DFT results

Crystal  Case  Functional  Remark  ¹⁷O QCC (C_Q) [MHz]  Asymmetry parameter η of the electric field gradient tensor
am-InGaZnO4  O atom (neighbours In at 2.13 Å (which has 5 O), Ga at 2.17 Å (5 O), In at 2.21 Å (5 O), In at 2.25 Å (6 O); 2.35 Å from the defect) at an O vacancy (charge +2; the missing O was bonded to 3 In and 1 Zn; nearest metals In at 2.2 Å, In at 2.4 Å, Zn at 2.5 Å, In at 2.5 Å and Zn at 3.1 Å)  r²SCAN  such values missed their lab check; a learned potential made the glass  3.77  0.53